DFT results

Q: What does transition-state theory on r²SCAN+rVV10 with PBEsol's prefactor give for a single Rh adatom at a B step (with a triangular microfacet), with W in every second site of its edge, of Rh(111) (remark: this method missed its lab check on barriers; the slab's magnetism may be an artefact; the added element's arrangement is assumed; the prefactor is assumed, and may be tenfold off)?
A: The step-down rate per path via exchange with a step-edge atom at 25 °C is 5700 s⁻¹, the step-down rate per path via exchange with a step-edge atom at 100 °C is 310000 s⁻¹, the step-down rate per path via exchange with a step-edge atom at 250 °C is 3e+07 s⁻¹ and the step-down rate per path via exchange with a step-edge atom at 400 °C is 3.7e+08 s⁻¹.